{"compound": "YTiH₆", "space_group": "No. 225", "method": "r2SCAN meta-GGA", "density [g/cm³]": 1.997, "mean distance to the nearest neighbour [Å]": 1.844, "lattice constant a [Å]": 7.802, "mean distance from the H site to its 2 nearest neighbours [Å]": 1.951}
{"compound": "Nb₃Co₄Al", "space_group": "No. 123", "method": "r2SCAN meta-GGA", "density [g/cm³]": 8.477, "mean distance to the nearest neighbour [Å]": 2.552, "lattice constant a [Å]": 3.953, "lattice constant c [Å]": 6.787, "mean distance from the Nb site to its 8 nearest neighbours [Å]": 2.646}
{"compound": "Hf2TaVSi4", "space_group": "Pmm2", "method": "MACE-MPA-0 (machine-learned potential)", "lowest optical phonon at the zone centre (negative if imaginary) [cm⁻¹]": 42.05}
{"compound": "Sr₂Pd₄As₃Bi", "space_group": "No. 115", "method": "DFT (PBEsol)", "density of states within about 0.2 eV of the Fermi level [states/eV per atom]": 0.521}
{"compound": "VSe", "space_group": "No. 63", "method": "DFT-LDA", "calculated band gap [eV]": 0.2}
{"compound": "Mn₄Be₃S₆Se", "space_group": "No. 160", "method": "r2SCAN meta-GGA", "density [g/cm³]": 3.199, "mean distance to the nearest neighbour [Å]": 2.262, "lattice constant a [Å]": 3.744, "lattice constant c [Å]": 66.44, "mean distance from the Mn site to its 4 nearest neighbours [Å]": 2.398}
{"compound": "CsAgO₂", "space_group": "No. 47", "method": "RPA@r2SCAN", "formation energy [eV per atom]": -0.7}
{"compound": "CoAg₂Cu", "space_group": "No. 123", "system": "with the lattice vectors of CoPt₂Cu", "method": "DFT (PBEsol)", "bulk modulus [GPa]": 194}
{"compound": "TiCo₂P₂", "space_group": "No. 139", "method": "r2SCAN meta-GGA", "formation energy [eV per atom]": -0.7}
{"compound": "La₂IrIn₈", "space_group": "No. 123", "system": "+1% uniaxial strain parallel to [110]", "method": "PET-MAD-S 1.6 (machine-learned potential)", "energy relative to the unstrained cell [meV/atom]": 0.597, "uniaxial stress, positive in tension [GPa]": 0.789}
{"compound": "CoRuCu₁₆", "space_group": "No. 12", "method": "MACE-MPA-0 (machine-learned potential)", "formation energy [eV per atom]": 0.1}
{"compound": "CdHgSeTe", "space_group": "No. 25", "system": "biaxially strained by +1% in the (010) plane", "method": "PET-MAD-S 1.6+D3(BJ) (machine-learned potential)", "volume [Å³ per atom]": 32}
{"compound": "BaSiO3", "space_group": "P212121", "system": "-2.4% biaxial strain in the (001) plane", "method": "r2SCAN meta-GGA", "volume [Å³ per atom]": 16}
{"compound": "SrAg₃Ga₂", "space_group": "No. 191", "method": "MS2", "formation energy [eV per atom]": -0.3}
{"compound": "NbZn₂In", "space_group": "No. 123", "system": "with the lattice vectors of NbZn₂Al", "method": "DFT (PBEsol)", "mean distance to the nearest neighbour [Å]": 2.740, "mean distance from the In site to its 12 nearest neighbours [Å]": 2.757}
{"compound": "Si₂N₂O", "space_group": "No. 36", "method": "LAK", "electron effective mass [electron masses]": 0.48}